First-principles data

Formula; Space group; Case; Functional; Remark; Result; expt.
LuTaN2O; Pmc21; -; r²SCAN+D3(BJ)-ATM; doubtful: it includes the strain energy of another functional's geometry; E_form -2.2 eV/atom; -
ZrVAs2; P63mc; -; AM05; not the ground state; net spin moment 0.4 μB/atom; -
K2PbHfTe4; P2/m; at 1 GPa; HSE06; without LO-TO splitting; maximum zone-center phonon frequency (no LO-TO splitting) 156 cm^-1; -
Na2InBiIBr5; P1; -; PBEsol; -; "mass per unit volume 4.313 g/cm³; average nearest-neighbour interatomic distance 2.927 Å; length of lattice vector a 7.482 Å; lattice parameter b 7.628 Å; lattice constant c 8.125 Å; mean distance between the sodium site and the 6 closest atoms 3.036 Å"; -
LaScO3 (lanthanum scandate); P-6m2; -; r2SCAN; without LO-TO splitting; maximum zone-center phonon frequency (no LO-TO splitting) 655 cm^-1; -
vacancy-ordered double perovskite rubidium hexabromostannate; Fm-3m; -; HSE06; -; "mass per unit volume 3.946 g/cm³; average nearest-neighbour interatomic distance 2.889 Å; length of lattice vector a 10.90 Å; mean distance between the tin site and the 6 closest atoms 2.613 Å"; a = 10.58 Å (K2PtCl6 type)
ordered Mg0.5Cd0.5SiSb1.5P0.5; P1; -; r2SCAN; -; "m_h* (harmonic average over directions) 0.202 m0; maximum zone-centre phonon frequency ω_max of the modelled cell 430.1 cm^-1; ΔH_mix relative to MgCdSi2P4 (I-4) and MgCdSi2Sb4 (I-4) 23.94 meV per atom"; -
C6Br4O6Ru2; C2/m; at 1 GPa; rVV10; -; volume 18 Å3/atom; -